formula; space group; case; method; remark; result
MnO2; Pbca; element: O; r2SCAN; -; mean O 1s core-level shift due to screening 0.53 eV
CdBe4Ta2Hf10Si8Te4; C2/m; -; r2SCAN+rVV10; -; bulk modulus 68 GPa
HgPd3; I4/mmm; -; r2SCAN; -; "modulus of rigidity 41 GPa; modulus of elasticity 113 GPa"
Zr3Be2Si2Bi2; P-3m1; -; r2SCAN; -; mean atomic volume 20.4 Å³/atom
Hf2MgLi2N4; P63/mmc; -; r2SCAN; -; total magnetic moment per atom 0.00 μB per atom
InAs5O9; P-3; -; G0W0@r2SCAN (with r2SCAN's spin-orbit coupling added); -; "calculated minimum direct band gap (G0W0+SOC) 4.72 eV; lowest direct bandgap relative to the fundamental bandgap (one-shot GW with spin-orbit interaction) 0.00 eV"
Ni3Ir; Pm-3m; interstitial H; r2SCAN; -; "binding energy of a single interstitial H atom -0.25 eV; lattice volume expansion due to a single hydrogen interstitial 2.7 Å^3; H-induced change in net cell magnetic moment (one atom added) 0.01 Bohr magnetons; loss of net moment upon insertion of a single hydrogen atom -0.01 Bohr magnetons"
MnSi2; P6222; -; r2SCAN; the magnetic order is undecided; total magnetic moment per atom 0.33 μB per atom